First-principles data

Task: estimate the r²SCAN+rVV10 result for In₂Bi₂Te₅(101̄1) surface in P3̄m1, No. 164 (top layer half a layer of Te, then Te and Te).
Answer: workfunction 4.72 eV

Task: estimate the r²SCAN+rVV10 result for Ni₅AsTe₂ in I4/mmm, No. 139.
Answer: ΔE_f -0.20 eV atom⁻¹

Task: estimate the r2SCAN result for the (001) surface of Au2Be in I4/mmm (ending in Au over Be).
Answer: shift of the outer Au atoms toward the vacuum, relative to the slab midplane 0.06 Å

Task: estimate the r²SCAN with HSE06 band edges result for a nitrogen dopant on an oxygen site (NO) in Bi₂Ba₂O₅ in P2₁/c, No. 14 (2a (0, 0, 0)) (remark: further charges may be stable).
Answer: E(3+/−) - E_VBM 1.32 eV and E_CBM - E(3+/−) 1.61 eV

Task: estimate the r²SCAN with HSE06 band edges result for a lithium dopant on a magnesium site (LiMg) in wurtzite-stannite MgCu₂SiSe₄.
Answer: E(0/−) - E_VBM 0.11 eV and E_CBM - E(0/−) 1.99 eV

Q: What does r²SCAN with HSE06 band edges give for Al on Sn's site in Cu6Zn3Sn3Se4S8 in Cm (site 2a at 0.33 0 0.17, in the growth that favours it most)?
A: The charge-state 0 formation energy (E_F at the VB maximum) is 0.79 eV and the charge-state -1 formation energy (E_F at the VB maximum) is 0.84 eV.

Task: estimate the r2SCAN result for sulvanite NbCu₃Se₄(110) surface (top layer half a layer of Cu₂Se₂, then CuNbSe₂, from the bulk band edges).
Answer: VBM depth below vacuum 4.85 eV

Q: What does r2SCAN give for Zr₃O₃N₂ in Cm, No. 8?
A: The cell volume per atom is 14.3 Å3/atom.